Computed values

Calculations on mobile electrons in Sr2AuAs in Fm-3m, No. 225 with r²SCAN with spin–orbit coupling (remark: The undoped crystal's own electrons and holes change the coefficient by 10 μV/K or more up to 10¹⁸ per cm³ at 600 K and up to 10¹⁹ at 900 K, and the second set's often at heavier doping and lower temperature too. Those values hang on the gap, and on giving electrons and holes the same relaxation time. r2SCAN usually makes a gap too narrow. HSE06 gives these bands a gap of 0.72 eV) yield a maximum PF/τ at room temperature of 33 ×10¹⁰ W/(m K² s), a maximum PF/τ at 600 K of 96 ×10¹⁰ W/(m K² s) and a maximum PF/τ at 900 K of 150 ×10¹⁰ W/(m K² s).
With r²SCAN+U+rVV10, we obtain for CdI2-type CoO2 (300 K) a phonon frequency below which 50% of the heat is carried for a grain size of 100 nm of 191 cm⁻¹ and a phonon frequency below which 90% of the heat is carried for a grain size of 100 nm of 390 cm⁻¹.